Simulation summary

Crystal; Case; Method; Remark; net spin magnetization summed over all Hf sites [electrons]; net spin magnetization summed over all O sites [electrons]; net spin magnetization summed over all Si sites [electrons]; net spin magnetization summed over all W sites [electrons]
monoclinic hafnium oxide; W_Hf-Si_Hf, -2 charge state, S = 1, near-C1 symmetry; HSE06; may be spin-contaminated; 0.05; 0.28; -0.60; 2.27